First-principles data

| crystal | system | theory | remark | log10 of the desorption rate constant in s⁻¹ (200 °C) | log10 of the desorption rate constant in s⁻¹ (300 °C) | log10 of the desorption rate constant in s⁻¹ (400 °C) |
|---|---|---|---|---|---|---|
| Mo(111) with adsorbed NHNH | - | detailed balance with unit sticking on RPBE//rev-vdW-DF2 | the same calculation in rev-vdW-DF2 missed its lab check on binding energies | -5.9 | -1.9 | 0.8 |
| AlHF2 on Al/Ni-terminated NiAl(110) | - | detailed balance with unit sticking on RPBE//rev-vdW-DF2 | the same calculation in rev-vdW-DF2 missed its lab check on binding energies | 3.7 | 6.0 | 7.6 |
| SiH3CH3 adsorbed on Si-terminated MnP-type RhSi(011) (axes b < a < c) | - | detailed balance with unit sticking on optB88-vdW//rev-vdW-DF2 | the same calculation in rev-vdW-DF2 missed its lab check on binding energies | 11.1 | 11.8 | 12.3 |
| Cu(111) with adsorbed CH3CCH | - | detailed balance with unit sticking on rev-vdW-DF2 | this method missed its lab check on binding energies | 2.8 | 5.2 | 6.9 |
| atomic F adsorbed on Ru(0001) | - | detailed balance with unit sticking on RPBE//rev-vdW-DF2 | the same calculation in rev-vdW-DF2 missed its lab check on binding energies | -25.0 | -18.2 | -13.4 |
| Ni(111) with adsorbed CH3C(CH3)O | - | detailed balance with unit sticking on r2SCAN+rVV10//rev-vdW-DF2 | the same calculation in rev-vdW-DF2 missed its lab check on binding energies | 7.0 | 9.0 | 10.3 |
| AlCl2I on Al/Sc-terminated Al3Sc(111) | - | detailed balance with unit sticking on rev-vdW-DF2 | this method missed its lab check on binding energies; some starts fell apart, so it may be short-lived | -5.8 | -1.9 | 0.8 |
| SiBr3I adsorbate on the silicon-terminated (112) face of tetragonal-phase MoSi2 | - | detailed balance with unit sticking on r2SCAN+rVV10//rev-vdW-DF2 | the same calculation in rev-vdW-DF2 missed its lab check on binding energies; an adsorbate has partly split | 7.7 | 9.1 | 10.1 |
| SiH3CH3 adsorbed on Si-terminated ZrSi2(021) (axes c < a < b) | - | detailed balance with unit sticking on optB88-vdW//rev-vdW-DF2 | the same calculation in rev-vdW-DF2 missed its lab check on binding energies | 10.7 | 11.5 | 12.0 |
| adsorbed CH3C(CH2)CH3 on the Al-terminated γ-TiAl(110) surface | - | detailed balance with unit sticking on r2SCAN+rVV10//rev-vdW-DF2 | the same calculation in rev-vdW-DF2 missed its lab check on binding energies; the slab's lower magnetic state isn't used | 10.4 | 11.3 | 11.9 |
| adsorbed NO on Al-terminated Al3Ta(110) | - | detailed balance with unit sticking on r2SCAN+rVV10//rev-vdW-DF2 | the same calculation in rev-vdW-DF2 missed its lab check on binding energies | -9.1 | -4.6 | -1.4 |
| CH2CO adsorbed on Si-terminated IrSi(011) (axes b < a < c) | - | detailed balance with unit sticking on optB88-vdW//rev-vdW-DF2 | the same calculation in rev-vdW-DF2 missed its lab check on binding energies | -1.2 | 2.2 | 4.6 |
| CH3CH(CH3)NCHCH3 on Ni/Si-terminated NiSi(111) | - | detailed balance with unit sticking on r2SCAN+rVV10//rev-vdW-DF2 | the same calculation in rev-vdW-DF2 missed its lab check on binding energies | -6.3 | -1.9 | 1.2 |
| adsorbed Ni(PF3)4 on Si-terminated NiSi2(111) | - | detailed balance with unit sticking on optB88-vdW//rev-vdW-DF2 | the same calculation in rev-vdW-DF2 missed its lab check on binding energies | 11.0 | 12.1 | 12.8 |
| Al(C2H5)2(EtCp) adsorbed on Al-terminated RuAl(100) | - | detailed balance with unit sticking on r2SCAN+rVV10//rev-vdW-DF2 | the same calculation in rev-vdW-DF2 missed its lab check on binding energies | 1.8 | 5.0 | 7.2 |
| adsorbed Si2H6 on Si-terminated TaSi2(10-12) | - | detailed balance with unit sticking on r2SCAN+rVV10//rev-vdW-DF2 | the same calculation in rev-vdW-DF2 missed its lab check on binding energies; an adsorbate has partly split | 0.9 | 3.8 | 5.8 |
| TiBr4 adsorbed on Si-terminated C54-TiSi2(111) | - | detailed balance with unit sticking on r2SCAN+rVV10//rev-vdW-DF2 | the same calculation in rev-vdW-DF2 missed its lab check on binding energies; some starts fell apart, so it may be short-lived | 7.2 | 8.9 | 10.0 |
| cyclo[C(CH2CH3)CH2CH2CH2CH]* on Ir(211) | - | detailed balance with unit sticking on optB88-vdW//rev-vdW-DF2 | the same calculation in rev-vdW-DF2 missed its lab check on binding energies | -6.5 | -2.2 | 0.8 |
| cyclo-C(CHCH3)CHCHCHCH_ads at the Al/Ir-terminated IrAl(110) surface | - | detailed balance with unit sticking on RPBE//rev-vdW-DF2 | the same calculation in rev-vdW-DF2 missed its lab check on binding energies | 10.2 | 11.7 | 12.7 |
| adsorbed Co(CH2CHCH2)(CO)3 on Si-terminated CoSi2(111) | - | detailed balance with unit sticking on r2SCAN+rVV10//rev-vdW-DF2 | the same calculation in rev-vdW-DF2 missed its lab check on binding energies; an adsorbed state has a lower form, perhaps behind a barrier | 11.3 | 12.2 | 12.9 |
| AlH2(CH2CHCH2) on Al/Co-terminated CoAl(110) | - | detailed balance with unit sticking on rev-vdW-DF2 | this method missed its lab check on binding energies; some starts fell apart, so it may be short-lived | -20.9 | -14.4 | -9.9 |
| TiBr4 adsorbed on Al-terminated Al3Ti(110) | - | detailed balance with unit sticking on rev-vdW-DF2 | this method missed its lab check on binding energies; the program warned about an electronic state | -6.4 | -2.3 | 0.5 |
| Zn(C2H5)(CF3COCHCOCF3) adsorbate on the (111) facet of Rh | hfac: hexafluoroacetylacetonate | detailed balance with unit sticking on rev-vdW-DF2 | this method missed its lab check on binding energies | -7.7 | -2.9 | 0.4 |
| adsorbed Mo(PF3)6 on Si-terminated Mo3Si(110) | - | detailed balance with unit sticking on optB88-vdW//rev-vdW-DF2 | the same calculation in rev-vdW-DF2 missed its lab check on binding energies | 11.5 | 12.6 | 13.4 |
| HN(CH3)2 adsorbed on Mo/N-terminated β-Mo2N(001) | - | detailed balance with unit sticking on r2SCAN+rVV10//rev-vdW-DF2 | the same calculation in rev-vdW-DF2 missed its lab check on binding energies | 0.8 | 3.6 | 5.5 |
| AlH2(acac) adsorbed on Al/Rh-terminated RhAl(110) | acac: acetylacetonate | detailed balance with unit sticking on optB88-vdW//rev-vdW-DF2 | the same calculation in rev-vdW-DF2 missed its lab check on binding energies | -14.2 | -8.7 | -4.8 |
| SiFI3 adsorbed on Si-terminated PtSi(011) (axes b < a < c) | - | detailed balance with unit sticking on r2SCAN+rVV10//rev-vdW-DF2 | the same calculation in rev-vdW-DF2 missed its lab check on binding energies; a pose with a barely broken bond is lower; some starts fell apart, so it may be short-lived | 10.6 | 11.7 | 12.4 |
| SiF4 adsorbate on the silicon-terminated (112) face of tetragonal-phase WSi2 | - | detailed balance with unit sticking on rev-vdW-DF2 | this method missed its lab check on binding energies | 13.1 | 13.2 | 13.4 |
| adsorbed HI on Si-terminated NbSi2(10-12) | - | detailed balance with unit sticking on r2SCAN+rVV10//rev-vdW-DF2 | the same calculation in rev-vdW-DF2 missed its lab check on binding energies | 11.2 | 11.8 | 12.1 |
| Ta(N(CH3)2)5 adsorbed on N-terminated ε-TaN(10-11) | - | detailed balance with unit sticking on r2SCAN+rVV10//rev-vdW-DF2 | the same calculation in rev-vdW-DF2 missed its lab check on binding energies; some starts fell apart, so it may be short-lived | -10.0 | -4.2 | -0.2 |
| Co(0001) with adsorbed AlH3 | - | detailed balance with unit sticking on rev-vdW-DF2 | this method missed its lab check on binding energies; some starts fell apart, so it may be short-lived | -9.2 | -4.8 | -1.7 |
| cyclo[C(CCH2)CHCHCHCH] adsorbed on Ni-terminated δ-Ni2Si(100) (axes b < a < c) | - | detailed balance with unit sticking on RPBE//rev-vdW-DF2 | the same calculation in rev-vdW-DF2 missed its lab check on binding energies | 5.2 | 7.6 | 9.3 |